DFT results

Task: estimate the HSE06+rVV10 on r²SCAN+rVV10 geometries result for a single Ta adatom on free-standing pristine monolayer 1H-WSe2 under 2% biaxial tensile strain (remark: the same calculation in r2SCAN+rVV10 missed its lab check; the top is a crossing of two electronic states).
Answer: transition-state energy for penetration relative to the free atom -1.71 eV

Task: estimate the RPBE-D3(0) on r²SCAN+rVV10 geometries result for atomic phosphorus (one atom) on freestanding 1L 1H-WS2 with one vacancy in the top S sublayer (remark: r2SCAN+rVV10 missed the one such barrier measured; bonds of the sheet break open; new bonds form within the sheet; a lower path may be missing; partly strain, at r2SCAN+rVV10's lattice constant).
Answer: transition-state energy for permeation relative to the free atom 2.27 eV and E_TS for crossing the sheet vs an adatom on the pristine sheet 2.98 eV

Q: What does r²SCAN+rVV10 give for one Zn atom on free-standing monolayer 1H-MoTe2 with two Te vacancies, one in each face and as close as they can be (remark: this method missed its lab check; the path didn't fully converge; may not be converged)?
A: The transition-state energy for penetration relative to the free atom is -0.36 eV, the saddle-point energy for Zn permeation through the sheet, relative to bulk Zn is 1.33 eV and the ΔE_TS for passing through the sheet (ref. adatom on pristine sheet) is -0.15 eV.

Q: What does HSE06+rVV10 on r²SCAN+rVV10 geometries give for Sc adatom on a free-standing 1T-PtSe2 monolayer with a nearest-neighbour Se divacancy across the layer, one vacancy in the top and one in the bottom face (remark: the same calculation in r2SCAN+rVV10 missed its lab check; may not be converged)?
A: The transition-state energy for penetration relative to the free atom is -5.99 eV and the ΔE_TS for passing through the sheet (ref. adatom on pristine sheet) is -1.72 eV.

Task: estimate the RPBE-D3(0) on r²SCAN+rVV10 geometries result for the Si-graphene system (single atom, defect-free sheet, no substrate) (remark: r2SCAN+rVV10 missed the one such barrier measured; bonds of the sheet break open; partly strain, at r2SCAN+rVV10's lattice constant).
Answer: transition-state energy for permeation relative to the free atom 5.60 eV

Task: estimate the HSE06-D3(BJ) on r²SCAN+rVV10 geometries result for atomic N (one atom) on free-standing graphene with a single-ring hexavacancy lined by 6 O atoms in place of its rim carbons (remark: r2SCAN+rVV10 missed the one such barrier measured; bonds of the sheet break open; partly strain, at r2SCAN+rVV10's lattice constant).
Answer: transition-state energy for permeation relative to the free atom -1.53 eV, relative energy at the transition state for passing through the sheet (reference ½ N2) 3.34 eV and E_TS for crossing the sheet vs an adatom on the pristine sheet -1.12 eV

Q: What does rev-vdW-DF2 on r²SCAN+rVV10 geometries give for a single Br atom on free-standing monolayer 1H-MoS2 with two S vacancies, one per face, as close together as possible (remark: r2SCAN+rVV10 missed the one such barrier measured; bonds of the sheet break open; new bonds form within the sheet; partly strain, at r2SCAN+rVV10's lattice constant)?
A: The transition-state energy for permeation relative to the free atom is 0.82 eV, the relative energy at the transition state for passing through the sheet (reference ½ Br2) is 2.06 eV and the E_TS for crossing the sheet vs an adatom on the pristine sheet is 1.65 eV.

Q: What does HSE06+rVV10 on r²SCAN+rVV10 geometries give for one Ca atom on free-standing monolayer 1T-HfSe2 with two Se vacancies, one in each face and as close as they can be (remark: the same calculation in r2SCAN+rVV10 missed its lab check; may not be converged; the empty opening is metastable)?
A: The transition-state energy for penetration relative to the free atom is -1.32 eV and the ΔE_TS for passing through the sheet (ref. adatom on pristine sheet) is 1.77 eV.